Calculated properties

According to DFT-r2SCAN, CdAlF6 (R-3m) (on the lattice of CdTlF6) has a mean distance from the Al site to its 6 nearest neighbours of 1.809 Å. According to DFT-r2SCAN, Sc2AlN3 (P21/m) has a mean distance from the Al site to its 6 nearest neighbours of 2.118 Å. At the DFT-r2SCAN level, Sc2AlGaN4 (C2/m) shows a mean distance from the Al site to its 6 nearest neighbours of 2.097 Å. At the DFT-r2SCAN level, K2AlInO4 (P2/m) shows a mean distance from the Al site to its 6 nearest neighbours of 2.014 Å. According to DFT-PBEsol, AlWN3 (P21/m) has a mean distance from the Al site to its 6 nearest neighbours of 2.145 Å. At the DFT-r2SCAN level, AlScGe2O7 (C2) shows a mean distance from the Al site to its 6 nearest neighbours of 1.932 Å. At the DFT-r2SCAN level, Al6AsPS4 (C2/m) shows a mean distance from the Al site to its 6 nearest neighbours of 2.580 Å. According to DFT-HSE06, AlScInN3 (P2/m) has a mean distance from the Al site to its 6 nearest neighbours of 2.151 Å.